| Formula | System | Functional | Remark | Binding energy of the W 4f7/2 photoemission line (zero at the Fermi level, calibrated using one measured line) [eV] | Binding energy offset of the tungsten 4f7/2 photoemission peak from the substrate's own peak [eV] |
|---|---|---|---|---|---|
| clean W(110) surface | surface W atom (bonded to 10 W, and to In of the adsorbate; level with the adsorbate-free surface's top heavy atom; one of 3 alike) beside the adsorbed product of the step InMe3 → InMe2* + Me*, coverage 0.88 × 10¹⁴ cm⁻² | RPBE ΔSCF on r2SCAN+rVV10 geometries | its lab check passed, but had no case like this; the product may have lower forms | 31.16 | -0.23 |